DFT results

revPBE run on InBN₂ (space group P4̄m2, tetragonal) finished: minimum optical phonon frequency ω_min at the Γ point (imaginary modes negative) = 239.1 cm⁻¹
r2SCAN run on corderoite (Hg₃S₂Cl₂), at a pressure of 4 GPa finished: minimum optical phonon frequency ω_min at the Γ point (imaginary modes negative) = 32.63 cm⁻¹
EAM (force field) run on AuCuAl₄ intermetallic (space group Cccm, orthorhombic) finished: minimum optical phonon frequency ω_min at the Γ point (imaginary modes negative) = -35.07 cm⁻¹
LDA run on HfSSe, atomically thin sheet, in-plane ε_xx = ε_yy = -0.5% finished: minimum optical phonon frequency ω_min at the Γ point (imaginary modes negative) = 107.4 cm⁻¹
r2SCAN+D3(BJ) run on 1T-TiSe2 (space group P-3m1), -2% biaxial strain in the (0001) plane finished: minimum optical phonon frequency ω_min at the Γ point (imaginary modes negative) = 146.2 cm⁻¹
rigid-ion Morse (force field) run on barium strontium titanium oxide Ba₂SrTi₃O₉ (space group Amm2, orthorhombic) (remark: doubtful) finished: minimum optical phonon frequency ω_min at the Γ point (imaginary modes negative) = 91.31 cm⁻¹
PET-MAD-S 1.6 (machine-learned potential) run on Ge₇Si (space group Pmm2, orthorhombic), (100) biaxial strain, ε = -3% finished: minimum optical phonon frequency ω_min at the Γ point (imaginary modes negative) = 76.17 cm⁻¹
PET-OMat-S (machine-learned potential) run on lanthanum lutetium tantalum sulfide LaLuTa₂S₈ (space group Cm, monoclinic) finished: minimum optical phonon frequency ω_min at the Γ point (imaginary modes negative) = -46.27 cm⁻¹